Calculated properties

Compound  Symmetry  Case  Theory  Surface energy [J/m2]
MgAg2SiSSe3(010) surface  Cm, No. 8  16.2 Å thick  HSE  0.4